clean β-Si₃N₄(0001) surface, N atom (bonded to 2 H and N) of intact adsorbed N2H4, surface coverage 0.67 nm⁻²; r2SCAN+rVV10 (remark: the surface is metastable, as it has a lower form); N-H bond distance 1.02 Å; bonded N–N distance 1.46 Å; height above the topmost non-hydrogen atom of the adsorbate-free surface 2.4 Å
adsorbate-free Ru(0001), N atom (bonded to 2 H and C, and to Ru of the surface) of intact adsorbed (3-aminopropyl)triethoxysilane, surface coverage 0.63 nm⁻²; r2SCAN+rVV10; N-H bond distance 1.02 Å; N-C bond distance 1.48 Å; d(N–Ru_surf) 2.24 Å; height above the topmost non-hydrogen atom of the adsorbate-free surface 2.3 Å
hydroxylated (001) surface of anatase TiO₂ with 4.7 terminal OH groups per nm², N atom (bonded to H, C and N; donating an H bond to O) of intact adsorbed 1,2,4-triazole, surface coverage 0.78 nm⁻²; r2SCAN+rVV10 (remark: the real surface's full reconstruction is left out); N-H bond distance 1.03 Å; N-C bond distance 1.33 Å; bonded N–N distance 1.35 Å; H···acceptor distance of the hydrogen bond donated to O 1.80 Å; height above the topmost non-hydrogen atom of the adsorbate-free surface 1.2 Å